{"formula": "RbSeS4", "sg": "No. 2", "xc": "r2SCAN+rVV10", "net moment [μB/atom]": 0.00}
{"formula": "Rb2GeSe3", "sg": "No. 12", "xc": "r2SCAN+rVV10", "net moment [μB/atom]": 0.00}
{"formula": "Li4NiFe3(PO4)4", "sg": "Pm", "xc": "r2SCAN+U", "net moment [μB/atom]": 0.07}
{"formula": "Hf3CuGa3", "sg": "No. 63", "xc": "r2SCAN meta-GGA", "net moment [μB/atom]": 0.00}
{"formula": "MnGe2S4", "sg": "No. 166", "xc": "r2SCAN+rVV10", "net moment [μB/atom]": 0.00}
{"formula": "Hf6NiGa2", "sg": "No. 189", "xc": "r2SCAN+rVV10", "net moment [μB/atom]": 0.00}
{"formula": "BaCu4S4", "sg": "I4/m", "xc": "r2SCAN meta-GGA", "net moment [μB/atom]": 0.00}
{"formula": "La2Y3Ru2", "sg": "No. 15", "xc": "HSE06 hybrid DFT", "net moment [μB/atom]": 0.00}
{"formula": "AgCTeO3F3", "sg": "R-3", "xc": "r2SCAN+rVV10", "net moment [μB/atom]": 0.00}
{"formula": "Cu2CdGeTe3Se", "sg": "Cm", "xc": "r2SCAN+rVV10", "net moment [μB/atom]": 0.00}
{"formula": "La3PtSn", "sg": "No. 62", "xc": "r2SCAN meta-GGA", "net moment [μB/atom]": 0.00}
{"formula": "Sc2Ir2Al", "sg": "Immm", "xc": "r2SCAN meta-GGA", "net moment [μB/atom]": 0.00}